First-principles data

formula, symmetry, theory, polycrystalline shear modulus in the Voigt-Reuss-Hill approximation [GPa], polycrystalline Young's modulus (Hill) [GPa], elastic tensor component C11 [GPa], elastic tensor component C12 [GPa], elastic tensor component C13 [GPa], elastic tensor component C33 [GPa], expt.
chalcopyrite ZnSnAs2, I-42d, SOGGA11, 24.86, 65.73, 81.40, 51.63, 50.89, 84.65, Young's modulus 98 GPa